First-principles data

[DFT-HSE06] InHg2CsF6 [No. 82]: calculated min. direct gap = 3.91 eV
[r2SCAN+rVV10] InGeCl3 [No. 160]: calculated min. direct gap = 1.64 eV
[DFT-HSE06] cesium zirconium iodide (Cs2ZrI6) [No. 164]: calculated min. direct gap = 2.61 eV
[DFT-HSE06] TiCu3NaSe4 [No. 215]: calculated min. direct gap = 2.79 eV
[DFT-HSE06] potassium tetracyanothallate(III) (KTl(CN)4) [No. 65]: calculated min. direct gap = 5.63 eV
[DFT-HSE06] K3HTe [No. 221]: calculated min. direct gap = 4.00 eV
[r2SCAN+rVV10] BiSbO3 [No. 9]: calculated min. direct gap = 2.91 eV
[DFT-HSE06] ZrP2S6 [No. 84]: calculated min. direct gap = 2.82 eV
[DFT-HSE06] AlLiGeSe4 [No. 82]: calculated min. direct gap = 2.01 eV
[DFT-HSE06] NbLiCs2S4 [No. 2]: calculated min. direct gap = 3.50 eV
[DFT-HSE06] OsP2O [P21/m]: calculated min. direct gap = 1.44 eV
[DFT-HSE06] Cd(HCO2)(OH) [No. 31]: calculated min. direct gap = 4.88 eV
[DFT-HSE06] cesium hexafluorosilicate (Cs2SiF6) [No. 225]: calculated min. direct gap = 9.07 eV, mass density = 3.69 g/cm3, energy above the convex hull of competing phases = -78 meV/atom
[DFT-HSE06] ZrSeS [No. 11]: calculated min. direct gap = 1.50 eV
[DFT-HSE06] Lu2SrS4 [No. 62]: calculated min. direct gap = 2.71 eV
[DFT-r2SCAN] MoKAsO6 [No. 46], nonmagnetic calculation: calculated min. direct gap = 2.58 eV
[DFT-HSE06] GeB4O7 [No. 18]: calculated min. direct gap = 5.44 eV
[DFT-HSE06] lithium borohydride (LiBH4) [No. 62]: calculated min. direct gap = 8.20 eV
[DFT-HSE06] AgBI4 [No. 82]: calculated min. direct gap = 4.05 eV
[DFT-r2SCAN] Zn4CuPS3 [No. 160]: calculated min. direct gap = 0.26 eV
[DFT-HSE06] TiNa2O3 [No. 12]: calculated min. direct gap = 4.82 eV, mass density = 3.53 g/cm3 [expt.: TiNa2O3 (phase not stated): density 3.19 g/cm³]
[DFT-HSE06] Al2LiKTe4 [No. 82]: calculated min. direct gap = 2.86 eV, calculated Eg^SOC = 2.64 eV
[r2SCAN+U] ScNiO3 [No. 146]: calculated min. direct gap = 0.96 eV
[DFT-HSE06] Zn2Sb3Br [C2/c]: calculated min. direct gap = 1.96 eV, mass density = 5.40 g/cm3, energy above the convex hull of competing phases = 35 meV/atom